DFT results

When NbTa2C3 (P4/nmm) is calculated with r²SCAN, the ρph(300 K) in the ab plane is 19.18 micro-ohm cm, the c-axis resistivity due to electron-phonon scattering at 300 K is 46.33 micro-ohm cm, the dimensionless electron–phonon coupling λel-ph is 0.824 and the average distance an electron travels between collisions at 300 K is 4.210 nm. We ran PBEsol on Pd2W (Immm) (remark: without LO-TO splitting) and found that its top zone-centre optical mode is 227 cm⁻¹.